Computed values

With DFT (PBEsol), we obtain for a two-dimensional (2D) nanosheet of SbNbC2 (+2.4% uniaxial strain in its plane, at right angles to a shortest lattice vector, other dimensions held) (remark: doubtful) an electron affinity of 5.0 eV. With r2SCAN meta-GGA, we obtain for a sheet of WS2 an electron affinity of 4.0 eV. With PBE+D3, we obtain for a sheet of TeI (+0.75% biaxial strain in its plane) an electron affinity of 4.3 eV. Calculations on a two-dimensional (2D) nanosheet of ordered SnS1.8Se0.2 (+3% biaxial strain in its plane) with r2SCAN meta-GGA (remark: doubtful) yield an electron affinity of 5.3 eV. Calculations on a two-dimensional (2D) nanosheet of AlBP2 with DFT (PBE) yield an electron affinity of 3.6 eV. With r2SCAN meta-GGA, we obtain for a two-dimensional (2D) nanosheet of Bi3SbTe6 (+2% uniaxial strain along a shortest lattice vector) an electron affinity of 4.5 eV. With HSE06 hybrid DFT, we obtain for a two-dimensional (2D) nanosheet of TiMo3S6Se2 (+3% biaxial strain in its plane) (remark: doubtful: the step to a band edge, which was taken from another method's bands, may not hold here) an electron affinity of 5.8 eV. With DFT (PBEsol), we obtain for a two-dimensional (2D) nanosheet of ZrPtS2Se2 (+4.5% uniaxial strain along a shortest lattice vector) (remark: doubtful) an electron affinity of 5.2 eV. Calculations on a sheet of WMoO6 with DFT (PBEsol) (remark: doubtful) yield an electron affinity of 7.7 eV. Calculations on a sheet of SnGeHf2O6 (+1.5% biaxial strain in its plane) with r2SCAN meta-GGA (remark: doubtful) yield an electron affinity of 2.6 eV. With DFT (PBEsol), we obtain for a two-dimensional (2D) nanosheet of CuTe2I an electron affinity of 4.2 eV. With DFT (PBEsol), we obtain for a sheet of WMoTe4 an electron affinity of 3.7 eV. Calculations on a sheet of WSeTe with DFT (PBE) (remark: doubtful) yield an electron affinity of 3.2 eV. Calculations on a two-dimensional (2D) nanosheet of SnHfS4 (on the lattice of SnPtS4) with optB88-vdW yield an electron affinity of 6.3 eV. Calculations on a two-dimensional (2D) nanosheet of Bi2SeTe2 with DFT (PBEsol) (remark: doubtful) yield an electron affinity of 4.9 eV. Calculations on a two-dimensional (2D) nanosheet of In5GaTe2Se4 (+3% biaxial strain in its plane) with LAK (remark: doubtful) yield an electron affinity of 4.4 eV. Calculations on a two-dimensional (2D) nanosheet of ordered Sn0.5Ge0.5Se (-1% uniaxial strain along a shortest lattice vector) with DFT (PBE) (remark: doubtful) yield an electron affinity of 3.8 eV. With PBEsol+D3(BJ), we obtain for a sheet of Bi2Se3 an electron affinity of 5.0 eV. Calculations on a sheet of InSbTe3 (on the lattice of BiSbTe3) with DFT (PBE) (remark: doubtful) yield an electron affinity of 4.6 eV. Calculations on a two-dimensional (2D) nanosheet of Al4Te2SeS with DFT (PBEsol) (remark: doubtful) yield an electron affinity of 3.8 eV. With DFT (PBEsol), we obtain for a two-dimensional (2D) nanosheet of PtSe2 (-0.5% uniaxial strain in its plane, at right angles to a shortest lattice vector) an electron affinity of 4.4 eV. With DFT (PBEsol), we obtain for a two-dimensional (2D) nanosheet of GeS an electron affinity of 3.5 eV. Calculations on a sheet of PbO with DFT (PBE) yield an electron affinity of 2.0 eV. With MS2, we obtain for a two-dimensional (2D) nanosheet of InSe an electron affinity of 4.1 eV. With DFT (PBEsol), we obtain for a two-dimensional (2D) nanosheet of HfS2 (on the lattice of PtS2) an electron affinity of 5.3 eV. Calculations on a sheet of CdCl2 with HSE06 hybrid DFT yield an electron affinity of 3.4 eV. Calculations on a two-dimensional (2D) nanosheet of ScTeCl with r2SCAN+rVV10 yield an electron affinity of 4.9 eV. Calculations on a two-dimensional (2D) nanosheet of WTe2 with DFT (PBEsol) yield an electron affinity of 3.6 eV. With DFT (PBE), we obtain for a two-dimensional (2D) nanosheet of ScSb3Se2Te4 (remark: doubtful) an electron affinity of 4.0 eV. Calculations on a sheet of GeSb2Se2Te2 (+2.4% biaxial strain in its plane) with DFT (PBE) (remark: doubtful) yield an electron affinity of 4.3 eV. Calculations on a two-dimensional (2D) nanosheet of SnPbSSe (+0.75% biaxial strain in its plane) with DFT-LDA (remark: doubtful) yield an electron affinity of 3.2 eV. With PBE0@PBE, we obtain for a two-dimensional (2D) nanosheet of ordered W0.5Mo0.5S2 an electron affinity of 3.3 eV.